| Crystal | System | Theory | Remark | Result |
|---|---|---|---|---|
| a-SiO2 (4.1 OH/nm²) | reaction O-[C8H11O2Si]* + HfCp(NMe2)3 → O-Hf(C5H5)(NMe2)2* + [C8H11O2Si]NMe2 (HfCp(NMe2)3 = (cyclopentadienyl)tris(dimethylamido)hafnium) at a full inhibitor layer of trimethoxy(phenyl)silane (bound by SiPh(OMe)3 + H* → SiC8H11O2* + CH4O; 2.1 per nm²), less one molecule per cell,, 1.45 nm² cell | rev-vdW-DF2//r²SCAN+rVV10 | not checked against measurements; an unconfirmed saddle; one patch of a glass that a learned potential made; the reference layer relaxed to a lower form; the slab has a lower form | transition-state energy (relative to the separated reactants) 0.85 eV; activation barrier (from the adsorbed state) 1.85 eV |
| bare Ru(0001) slab | reaction [C5H7O2]* + Ru(tmm)(CO)3 → [C5H7O2]Ru(tmm)(CO)2* + CO (Ru(tmm)(CO)3 = tricarbonyl(trimethylenemethane)ruthenium) at a full inhibitor layer of acetylacetone (enol) (bound by Hacac → C5H7O2* + ½ H2; 2.5 per nm²), 1.57 nm² cell | optB88-vdW//r²SCAN+rVV10 | not checked against measurements | transition-state energy (relative to the separated reactants) 0.85 eV; activation barrier (from the adsorbed state) 1.54 eV; reaction energy (from the separated reactants to the adsorbed products) 0.54 eV; reaction energy (from the separated reactants to the separated products) 0.79 eV |
| a-Al2O3 (7.2 OH/nm²) | reaction O-H* + MoO2Cl2 → O-MoO2Cl* + HCl at a full inhibitor layer of dichlorodimethylsilane (bound by SiMe2Cl2 + H* → SiC2H6Cl* + HCl; 3.6 per nm²), 1.11 nm² cell | ωB97M-V//r²SCAN+rVV10 | not checked against measurements; one patch of a glass that a learned potential made; the slab has a lower form | transition-state energy (relative to the separated reactants) 1.76 eV; activation barrier (from the adsorbed state) 2.24 eV; reaction energy (from the separated reactants to the adsorbed products) 1.39 eV; reaction energy (from the separated reactants to the separated products) 0.69 eV |
| bare W(110) | reaction MoCl5 → MoCl4* + Cl* at a full inhibitor layer of bis(dimethylamino)dimethylsilane (bound by SiMe2(NMe2)2 → SiC4H12N* + C2H6N*; 1.3 per nm²), 1.48 nm² cell | r²SCAN+rVV10 | not checked against measurements; an unconfirmed saddle; the inhibitors move aside, over an unknown barrier | transition-state energy (relative to the separated reactants) -4.11 eV; shift of the transition-state energy by the inhibitor (inhibited less uninhibited surface, each at its best site) 2.65 eV |
| amorphous HfO2 with 6.7 OH per nm² | reaction HfCl4 → HfCl3* + Cl* at a full inhibitor layer of butanethiol (bound by BuSH + OH* → C4H9S* + H2O; 3.3 per nm²), 1.19 nm² cell | ωB97M-V//r²SCAN+rVV10 | not checked against measurements; an unconfirmed saddle; one patch of a glass that a learned potential made | transition-state energy (relative to the separated reactants) -1.12 eV; activation barrier (from the adsorbed state) 0.59 eV; shift of the transition-state energy by the inhibitor (inhibited less uninhibited surface, each at its best site) 1.43 eV |
| amorphous-phase Si3N4 | reaction Si-N + H2 → Si-H + H-N of one molecule with one Si-N bond, lowest found in a search over such bonds | PBE0-D3(BJ) on r²SCAN+rVV10 geometries | barely checked against measurements; a learned potential made the glass; probably about 0.2 eV too low, to judge by coupled cluster on molecules | transition-state energy (relative to the free gas and the empty glass) 1.36 eV |